| crystal | space group | system | method | remark | result |
|---|---|---|---|---|---|
| C2/m β-Ga2O3 with 4.17% W-for-Ga substitution (1.6×10²¹ dopants per cm³) | - | ordered array of neutral impurities, 6 nearest-neighbor O, pure host's r2SCAN lattice, local symmetry Cs, spin-orbit coupling neglected | TASK on r²SCAN geometries | not checked against measurements | calculated mean energy of the lowest majority-spin impurity band in the gap (above the valence band edge) 3.44 eV; calculated bottom of the lowest majority-spin impurity band in the gap (above the valence band edge) 3.38 eV; calculated top of the lowest majority-spin impurity band in the gap (above the valence band edge) 3.47 eV; occupancy of the lowest majority-spin impurity band in the band gap 100 %; share on W of the lowest majority-spin impurity band in the gap 81 %; share on W's neighbors of the lowest majority-spin impurity band in the gap 9 % |
| amorphous Al2O3 with 7.2 OH groups/nm² | - | C atom (bonded to 3 H and N; one of 4 alike) of intact adsorbed SiH2(NMe2)2, surface coverage 0.90 nm⁻² | PBEsol ΔSCF on r²SCAN+rVV10 geometries | its lab check passed, but had no case like this; one small patch, and a learned potential made the glass; the surface is metastable, as it has a lower form | C 1s binding energy (referenced to the vacuum level of the adsorbate-free surface, calibrated to one measured line) 291.00 eV |
| c-elemental silicon | - | diffusion of interstitial Mg, path: the lowest for long-range travel, charge +2 | PBEsol | the same calculation in r2SCAN missed its lab check | ΔVm (> 0 if the migration barrier rises under compression) 4.3 Å³; strain derivative of the migration barrier for biaxial strain in the (001) plane (tensile positive) -30 meV/%; (∂Em/∂ε)_min over orientations, uniaxial stress along [110], tension positive -38 meV/%; (∂Em/∂ε)_max over orientations, uniaxial stress along [110], tension positive 10 meV/% |
| Si-N bond breaking by H2O (H2SO4-assisted, aqueous, Si3N4 cluster model SiF3-NHSiH3) | - | explicit solvation by 3 extra waters, 1 molar etchant in preassociated form, associative channel | ωB97M-V/C-PCM//B3LYP-D4 | this method missed its lab check; rough, as its top isn't a saddle; ωB97M-V's Si-N barriers are far below those from measured etch rates | ΔG‡ at 25 °C (maximum rise in G from the reactants or any prior minimum) 52.1 kJ mol⁻¹; decadic logarithm of the Eyring–Polanyi rate per bond in s⁻¹ at 25 °C with the pre-formed etchant complex at 1 mol dm⁻³ 3.7 |
| [Ag(H2O)5]⁺(aq) + C5H7O2⁻(aq) ⇌ [Ag(C5H7O2)(H2O)](aq) + 4 H2O | - | ligand, in any protonation state: acetylacetonate | DLPNO-CCSD(T)/CBS//B3LYP-D4 plus ωB97M-V/SMD solvation with no outer waters | the same calculation in ωB97M-V/SMD missed its lab check; the method's mean absolute error on like measurements is 9.5 log units; a structure keeps a stray imaginary mode | lg K for complex formation at 25 °C 13.0 |
| amorphous mixed oxide of indium, gallium and zinc in the atomic proportions 10:1:1 | - | O atom (bonded to 4 In; 3.20 Å from the defect) at interstitial H (charge -1; as H on metal; nearest metals In at 1.8 Å, In at 2.1 Å, In at 2.9 Å, In at 2.9 Å and In at 3.2 Å) | LAK on r²SCAN geometries | such values missed their lab check; a learned potential made the glass; usually not the lowest form at this charge | ¹⁷O C_Q 2.03 MHz |
| reaction CH3C* → CH3* + C* on IrSi(011) | - | - | non-spin-polarized r²SCAN+rVV10//rev-vdW-DF2 | the same calculation in rev-vdW-DF2 missed its lab check; these minima needn't be the lowest | ETS − E_min, with min the local minimum just before the transition state 1.693 eV; Ea,rev from the local minimum directly following the TS 1.161 eV |
| SiC | P63mc | As on Si's site at the single Shockley stacking fault (3,1) on (0001), 4H polytype, Zhdanov numbers counted towards the Si face, charge +1 | PBEsol on rescaled r²SCAN geometries (VASP) | not checked against measurements; uncertain by about 0.005 eV from the potential step across the fault | segregation energy (on the site nearest the fault plane, negative if bound, from the bulk's hexagonal site, from the side of the polar fault on which the guest's energy is lower) 0.024 eV; segregation energy (on the lowest site near the fault, negative if bound, from the bulk's hexagonal site, from the side of the polar fault on which the guest's energy is lower) -0.003 eV |
| the reaction RuF* → Ru* + F* on Ru(0001) | - | - | optB88-vdW//rev-vdW-DF2 | the same calculation in rev-vdW-DF2 missed its lab check | activation barrier relative to the adsorbed reactant 1.09 eV |
| Si–Si bond rupture on H₂O attack in aqueous medium (silicon represented by the cluster Si(OH)3–SiH2OH) | - | associative route in pure H₂O, 3 explicit waters in addition to the reactants | LC-ωPBE-D3(BJ)/SMD//B3LYP-D4 | this method missed its lab check | ΔG‡ at 25 °C (maximum rise in G from the reactants or any prior minimum) 121.9 kJ mol⁻¹; log10 k (Eyring, per bond, k in s⁻¹, 25 °C, pure water) -8.6 |
| amorphous mixed oxide of indium, gallium and zinc in the atomic proportions 1:3:6 | - | H atom (of a hydroxyl; nearest O at 0.976 and 2.44 Å; its O has Ga at 2.06 Å (which has 5 O), Zn at 2.07 Å (4 O), In at 2.36 Å (5 O); H at 1.70 Å) at an O vacancy holding two H (charge +2; as one H on metal and a hydroxyl; the missing O was bonded to 1 In, 1 Ga and 1 Zn; nearest metals Ga at 2.1 Å, Zn at 2.5 Å, In at 2.7 Å, Zn at 3.3 Å and Ga at 3.5 Å) | r2SCAN | such values missed their lab check, which had only other elements; a learned potential made the glass | ²H NMR quadrupolar coupling parameter C_Q 0.267 MHz; asymmetry parameter η of the electric field gradient tensor 0.04 |
| monoclinic hafnium(IV) oxide | P2_1/c | diffusion of interstitial As, path: the lowest for long-range travel within one plane, charge -1 | r2SCAN | not checked against measurements | migration barrier Em 1.78 eV; ΔVm (> 0 if the migration barrier rises under compression) 17.4 Å³; strain derivative of the migration barrier for biaxial strain in the (001) plane (tensile positive) -48 meV/%; slope of the hopping barrier versus tensile strain for uniaxial loading along [100] -123 meV/% |
| beta-Si3N4 (0001) surface bearing 6.0 NH2 and 6.0 NH per nm² | - | etch step (*N)2SiF2 + F2(g) → (*N)SiF3 + *NF (F2 breaking the Si-N back bond; once the site has reacted with 1 HF; the site also has a dative bond to *NH2), 1.50 nm² slab cell | rev-vdW-DF2//r²SCAN+rVV10 | not checked against measurements | product energy with respect to the separated reactants -3.10 eV |
| reaction MoO2Cl2* + H* → MoO2Cl* + HCl* on Si-terminated tetragonal MoSi2(112) precovered with 7.3 H per nm² | - | slab cell with a surface area of 1.24 nm² | rev-vdW-DF2 | this method missed its lab check on clean surfaces' barriers; the barrier may be far too high, as the path may not begin at the reactant's lowest pose; the surface itself rearranges; the layer rearranges into a higher form than its reference, and a lower one may exist; the clean surface's value is doubtful | ΔΔE_TS (covered − clean, each vs. gas phase) 0.98 eV |
| amorphous In-Ga-Zn oxide (In:Ga:Zn = 3:1:1) | - | Ga atom (bonded to 4 O; 2.92 Å from the defect) at interstitial H (charge -1; as a hydroxyl; nearest metals In at 2.7 Å, In at 2.8 Å, In at 2.9 Å, Ga at 2.9 Å and Zn at 3.1 Å) | HSE06 on r²SCAN geometries | such values missed their lab check; a learned potential made the glass; it may ionize in a larger cell; metals trap two of the electrons, and in HSE06 such forms are almost never as stable as charge +1; includes a lasting rearrangement of the glass | ⁷¹Ga C_Q -11.8 MHz |
| bare bixbyite Y2O3(111) surface | - | reaction Y* + HCOOH(g) → Y(HCOO)* + H* (on O) at a top Y atom (originally bonded to 5 O), 1.94 nm² slab cell | HSE06-D3(BJ)//r²SCAN+rVV10 | not checked against measurements; a state may be metastable | reaction energy of ligand uptake -2.73 eV |